Computed values

TiO2 in the rutile structure with Al on 1 of the Ti sites and Cl on 1 of the O sites in 8 formula units, lowest arrangement found, stress-free, space group Cm, the ideal rutile cell's axes a ≤ b / DFT (LDA) (remark: not checked against measurements; the cell is polar, so this may be a frozen ferroelectric's response; undoped rutile TiO2 comes out much too soft; includes local shifts around the defects) / P_ion (formal charges): 20.2 μC cm⁻²